We ran GGA-PBEsol on ordered Hf0.5Zr0.5O2 (No. 7) and found that its electron effective mass is 1.36 m_e.
When an isolated sheet of ordered In0.375Ga0.625Se is calculated with GGA-PBE, the electron effective mass is 0.16 m_e.
We ran DFT-LDA on ordered KSnAs0.5Sb0.5 (No. 156) (+2% [1-100] uniaxial strain) (remark: doubtful: the gap is so narrow that the bands may be inverted) and found that its electron effective mass is 0.24 m_e.
We ran DFT-LDA on barium metatitanate (No. 38) ((001) in-plane biaxial strain of +2.4%, no out-of-plane cell relaxation) and found that its electron effective mass is 0.85 m_e. In the lab, unstrained BaTiO3 (phase not stated) shows an electron mass of 10 m_e (smallest effective mass, slightly oxygen-deficient).
We ran r2SCAN+rVV10 on ordered Hf0.75Zr0.25O2 (No. 115) and found that its electron effective mass is 1.04 m_e.
We ran GGA-PBE on Si2GeO6 (No. 21) ((001) in-plane biaxial strain of -2.4%, no out-of-plane cell relaxation) and found that its electron effective mass is 0.55 m_e.
When MgCdZnTe3 (No. 156) is calculated with WC, the electron effective mass is 0.09 m_e.
When copper aluminium disulphide (No. 166) is calculated with PBE+D3(BJ), the electron effective mass is 0.39 m_e. Experimentally, CuAlS2 (I-42d) has an electron mass of 0.12 m_e (single crystal, exciton reflectivity analysis).